* calcium ruthenium oxide (Ca2Ru2O7) in Imma, neutral Vac_Ru (site 1 of 2), 44-atom supercell, elemental reference states: PBEsol (remark: doubtful) formation energy 7.3 eV
* ordered Ba0.25Ca0.75Se in P4/mmm, (110) face, 15.3 Å thin film: rev-vdW-DF2 ionization potential 4.5 eV
* calcium platinum germanide (Ca2Pt2Ge) in Fdd2, neutral Vac_Pt, supercell of 30 atoms: r2SCAN density of states within about 0.4 eV of the Fermi level 0.376 states/eV per atom
* NiSnBi in R-3m: SevenNet-l3i5 (machine-learned potential) formation energy -0.1 eV/atom
* AgAs2 in P21/c, Cd substituting for Ag, 1 in 8: r2SCAN substitution energy 0.2 eV
* Co-Ni-Cu compound CoNi3Cu4 in P-4m2, Pt_Co, 1 out of 4: PBEsol density of states within about 0.4 eV of the Fermi level 1.068 states/eV per atom, spin polarisation near the Fermi level -47.59 %, net spin moment of the cell 9.162 μB, largest spin moment on one atom 1.677 μB
* zirconium titanium chromium nitride (Zr2Ti2CrN5) in I4/mmm, neutral Vac_Cr, 50-atom supercell, elemental reference states: HSE06 (remark: doubtful: it includes the strain energy of another functional's geometry) formation energy -0.3 eV
* La-Ru-Ir-Pt compound La8RuIrPt2 in P2/m, neutral Ru_i, supercell of 24 atoms: HSE03 density of states within about 0.4 eV of the Fermi level 0.751 states/eV per atom
* barium lead hafnium oxide (BaPbHf2O6) in Pmm2: PBEsol calculated widest gap near the Fermi level 3.515 eV, calculated gap between filled and empty levels 3.515 eV
* Ga4AlAs4Sb in R3m, neutral Al-on-Ga antisite (site 4 of 4), 30-atom cell: HSE06 calculated widest gap near the Fermi level 0.571 eV, calculated gap between filled and empty levels 0.571 eV
* In3AlAsSb3 in Cm: N12 volume 32 Å³/atom
* Mg5In2Ga in I4/mmm, (100) surface, 6.7 Å film: r2SCAN mean distance to the nearest neighbour 2.987 Å, distance between the film's outermost nuclei 5.121 Å, shortest distance between two atoms 2.830 Å
* magnesium orthovanadate in R-3m: HSE06 lattice constant a 5.997 Å, lattice constant c 13.71 Å, density 3.534 g/cm³, mean distance to the nearest neighbour 1.782 Å, mean distance from Mg to its 6 nearest neighbours 2.101 Å [lab value: Mg3V2O8 (orthorhombic, Cmce): density 3.473 g/cm³ (calculated from unit cell, X-ray)]
* Ta-Rh-Co compound Ta4RhCo in P4/mcc, Cu_Co, 1 out of 4: r2SCAN density of states within about 0.4 eV of the Fermi level 0.796 states/eV per atom
* α′-Ag3In in Pm-3m, (311) face, 6.2 Å thin film: PBEsol surface energy 1.0 J/m2
* europium cobalt germanide (EuCoGe3) in I4mm, Pb_Ge (6-fold site), 1 out of 15: SevenNet-0 (machine-learned potential) substitution energy 1.1 eV
* Rb2Na2Cd2TeSe3 in Pm: vdW-DF-cx formation energy -1.0 eV/atom
* chromium nitride (Cr4N) in Fdd2, (010) face, 6.9 Å thin film: PBEsol surface energy 3.2 J/m2
* potassium tin hydride (KSnH) in Ama2: sX-LDA calculated smallest direct gap 0.509 eV, hole mass (harmonic mean over directions) 0.367 m_e
* Fe-Rh-Au compound Fe2RhAu in I4/mmm: r2SCAN volume 14 Å³/atom
* hafnium platinum telluride (Hf6PtTe2) in P31m, neutral Hf_Te, 27-atom supercell, elemental reference states: PBEsol formation energy 2.4 eV
* Ga4N2PAs in Cm: r2SCAN lattice constant a 13.34 Å, lattice constant b 3.539 Å, lattice constant c 6.163 Å
* cadmium tin zinc oxide (CdSn2ZnO4) in Pm, P_O (next to 1 Cd and 3 Sn), 1 out of 16: HSE06+D3(BJ) calculated widest gap near the Fermi level 1.018 eV, calculated gap between filled and empty levels 0.000 eV
* lead cadmium zinc selenide (PbCd2ZnSe4) in Cm, (010) face, 6.4 Å thin film: PBEsol electron affinity 3.8 eV
* KLi6BiO6 in R-3m, Sn substituting for Bi, 1 in 4: PBEsol substitution energy -0.4 eV
* Co3PtNi2 in I41/amd, (001) surface, 21.0 Å film: SOGGA magnetic moment 1.2 μB/atom
* ordered WS1.5Te0.5, vanadium dopant on a W site (next to 5 S and 1 Te) in a sheet, 1 out of 12: PET-OMat-S (machine-learned potential) substitution energy -0.6 eV
* strontium niobium titanium oxide (Sr3NbTi2O9) in Cmmm, neutral Vac_O (site 2 of 4), 30-atom supercell, elemental reference states: BLYP (remark: doubtful: it includes the strain energy of another functional's geometry) formation energy 6.1 eV
* GaB2P2Sb in P3m1: r²SCAN+D4 hole mass (harmonic mean over directions) 0.230 m_e
* SrB2C2, (100)-oriented film, ~8 Å slab cut parallel to {110} of the tetragonal parent structure, with Al occupying the outermost B sites: r2SCAN work function 4.1 eV
* lanthanum carbide (LaC8) in P6/mmm, (10-11) face, 9.5 Å thin film: PET-MAD-S 1.6 (machine-learned potential) surface energy 0.8 J/m2
* scandium gold germanide (Sc4Au3Ge) in R-3m: HSE06 calculated band gap 0.0 eV